First-principles data

formula & space group & functional & result \\
\hline
ScCoC & #131 & DFT (r2SCAN) & minimum cobalt–carbon bond distance d_min 1.78 angstrom; minimum scandium–carbon bond distance d_min 2.35 angstrom \\
Ba₃PdAs & #14 & r2SCAN+rVV10 & shortest Pd–Pd distance 2.98 angstrom; minimum barium–palladium bond distance d_min 3.13 angstrom; minimum barium–arsenic bond distance d_min 3.26 angstrom \\
NaTl2SbCl6 & P21/c & r2SCAN+rVV10 & minimum antimony–chlorine bond distance d_min 2.65 angstrom; minimum sodium–chlorine bond distance d_min 2.73 angstrom; minimum thallium–chlorine bond distance d_min 3.17 angstrom \\
Ti₄NbAu₃ & #123 & DFT (r2SCAN) & minimum titanium–niobium bond distance d_min 2.78 angstrom; minimum titanium–gold bond distance d_min 2.80 angstrom \\
Ni₂Cu₁₃ & #2 & DFT (r2SCAN) & shortest Ni–Ni distance 2.48 angstrom; minimum nickel–copper bond distance d_min 2.49 angstrom; shortest Cu–Cu distance 2.50 angstrom \\
Rb₂CeTe₃O₁₂ & #166 & DFT (r2SCAN) & minimum tellurium–oxygen bond distance d_min 1.88 angstrom; minimum cerium–oxygen bond distance d_min 2.22 angstrom; minimum rubidium–oxygen bond distance d_min 3.14 angstrom \\
C14H10N2Se & C2/c & r2SCAN+rVV10 & minimum carbon–hydrogen bond distance d_min 1.08 angstrom; minimum carbon–nitrogen bond distance d_min 1.31 angstrom; shortest C–C distance 1.39 angstrom; minimum carbon–selenium bond distance d_min 1.88 angstrom \\
MoMn₂ & #227 & DFT (r2SCAN) & shortest Mn–Mn distance 2.44 angstrom; minimum molybdenum–manganese bond distance d_min 2.86 angstrom \\
Cr₄AlC₂P & #187 & DFT (r2SCAN) & minimum chromium–carbon bond distance d_min 1.99 angstrom; minimum chromium–phosphorus bond distance d_min 2.39 angstrom; minimum chromium–aluminum bond distance d_min 2.70 angstrom \\
SrPd3As & P4/nmm & DFT (r2SCAN) & minimum palladium–arsenic bond distance d_min 2.39 angstrom; minimum strontium–palladium bond distance d_min 3.13 angstrom \\
LaTiN₂ & #129 & DFT (r2SCAN) & minimum titanium–nitrogen bond distance d_min 1.90 angstrom; minimum lanthanum–nitrogen bond distance d_min 2.52 angstrom \\
Sr₂GaIrO₆ & #14 & DFT (r2SCAN) & minimum iridium–oxygen bond distance d_min 1.92 angstrom; minimum gallium–oxygen bond distance d_min 1.95 angstrom; minimum strontium–oxygen bond distance d_min 2.50 angstrom \\
Pt₅Cu₂In & #55 & DFT (r2SCAN) & minimum platinum–copper bond distance d_min 2.69 angstrom; minimum platinum–indium bond distance d_min 2.74 angstrom \\
Ge₅SbTe₄ & #139 & r2SCAN+rVV10 & minimum germanium–antimony bond distance d_min 2.89 angstrom; minimum germanium–tellurium bond distance d_min 2.93 angstrom \\
MgAl₃ & #221 & DFT (r2SCAN) & minimum magnesium–aluminum bond distance d_min 2.90 angstrom \\
GdHoCu₂O₄ & #164 & DFT (r2SCAN) & minimum copper–oxygen bond distance d_min 1.81 angstrom; minimum holmium–oxygen bond distance d_min 2.28 angstrom; minimum gadolinium–oxygen bond distance d_min 2.31 angstrom \\